When the point defect Cu_Mg in magnesium monoxide in Fm-3m (charge +1, spin 1, about Oh symmetry, nucleus: Mg with 6 O at 2.08 to 2.11 Å, 2.98 Å from the atom with the most spin, mean of 12 alike) is calculated with DFT-HSE06 (remark: the isotropic part lacks core polarization), the ²⁵Mg HFC principal component Aii (smallest in magnitude) is 0.21 MHz, the intermediate-magnitude principal value of the ²⁵Mg hyperfine tensor is 0.53 MHz and the principal value of A(²⁵Mg) with the greatest magnitude is 0.59 MHz.